First-principles data

vdW-DF2 gives GeBi2SeTe3 (space group R3m) an E_f of -0.22 eV atom⁻¹.
PBEsol+SOC predicts that VRh2Ir (space group P4/mmm) (remark: doubtful: it includes the strain energy of another functional's geometry) has an E_f of -0.43 eV atom⁻¹.
r2SCAN+rVV10 predicts that the scandium indium nitride Sc2InN3 (space group P-3m1) (remark: doubtful: it includes the strain energy of another functional's geometry) has an E_f of -1.52 eV atom⁻¹.
HISS+SOC gives Ge4PbC3 (space group P3m1) a volume per atom of 15.7 Å3/atom.
r2SCAN+D3(BJ) gives the calcium tin selenide Ca3SnSe4 (space group P4/mmm) a calculated electronic band gap of 0.51 eV.
r2SCAN meta-GGA predicts that the titanium aluminum gallium carbide Ti6AlGaC2 (space group Fm-3m) has a volume per atom of 14.4 Å3/atom.
N12 predicts that CdY2Ag (space group Fm-3m) has a volume per atom of 24.4 Å3/atom.
r2SCAN+rVV10 predicts that YPd (space group Cmcm) has a volume per atom of 22.0 Å3/atom.
PBEsol+D3(BJ) gives RbNaH2Cl4 (space group I422) an E_f of -1.58 eV atom⁻¹.
MS1 gives Rb3LuBr6 (space group R-3) a volume per atom of 41.5 Å3/atom.
r2SCAN meta-GGA gives In2BaS2Se2 (space group Cccm) a unit cell dimension a of 6.710 angstrom, a unit cell dimension b of 11.28 angstrom, a cell length c of 11.23 angstrom, a calculated density of 4.601 g/cm³ and an average nearest-neighbor distance of 2.624 angstrom.
HSE06 hybrid DFT gives FePb2 intermetallic (space group Fmmm) an electronic density of states near the Fermi level (within about 0.4 eV) of 0.487 states/eV per atom and a highest spin magnetic moment among all atomic sites of 3.170 μ_B.
HSE06 hybrid DFT gives AgAuSn2 intermetallic (space group P4/mmm) an E_f of 0.08 eV atom⁻¹.
DFT (PBEsol) gives Ti3PbB (space group Pm-3m) a volume per atom of 15.9 Å3/atom.
r2SCAN meta-GGA predicts that AlGaBSbP2 (space group C2) has a CBM effective mass of 0.33 m₀.
r2SCAN meta-GGA gives GaScZnSeS2Te (space group P1) a S–neighbour distance averaged over the 3 closest atoms of 2.371 angstrom.
Hartree-Fock+SOC gives CdAt2 (space group R-3m) (at 1.5 gigapascals) a calculated electronic band gap of 6.65 eV.
optB88-vdW gives the copper germanide Cu7Ge (space group Fm-3m) (under +1.5% shear between [110] and [001]) a calculated electronic band gap of 0.00 eV.
rVV10 gives Tl3Ca3SeS2Cl3 (space group Cm) (-2% uniaxial deformation along [100]) an E_strain of 1.463 meV atom⁻¹ and a uniaxial stress σ (positive in tension) of -0.818 GPa.
Stillinger-Weber (force field) gives HgZn7S8 (space group P3m1) a second-order elastic constant C44 of 20.84 GPa, a Poisson's ratio (Voigt–Reuss–Hill average) of 0.370, a longitudinal wave speed cL in a polycrystal of 4.747 km/s, a transverse sound velocity vt of the polycrystalline aggregate of 2.157 km/s and an elastic Debye temperature θD of 264.9 K.
As measured, unstrained BN (cubic, F-43m) has a band gap of 6.0 eV (uncertainty 0.5 eV, X-ray emission spectra). DFT-LDA gives BN (boron nitride) (space group F-43m) (+2.4% uniaxial deformation along [001]) a calculated electronic band gap of 4.17 eV.
LDA+SOC predicts that GeC7 (space group P-43m) (remark: doubtful: it includes the strain energy of another functional's geometry) has an E_f of 0.74 eV atom⁻¹.
DFT (PBEsol) predicts that BaPd intermetallic (space group R-3m) (remark: without LO-TO splitting) has an ω_max(Γ) of 179 1/cm.
DFT (PBEsol) gives Rb2HOBr (space group P21/m) a volume per atom of 25.6 Å3/atom.